Calculated properties

With DFT-r2SCAN, we obtain for Sc3O5 (P1) a formation energy of -3.53 eV atom⁻¹.
With r2SCAN+rVV10, we obtain for Sn₂GeO₆ (P321, trigonal) a calculated band gap of 2.32 eV.
With DFT-r2SCAN, we obtain for NbV4Ga3 (P4/mmm) a magnetization M of 0.00 μ_B/atom.
Calculations on ZrTa₂O₆ (zirconium tantalum oxide) (Pbcn, orthorhombic) with DFT-HSE06 yield a formation energy of -2.96 eV atom⁻¹.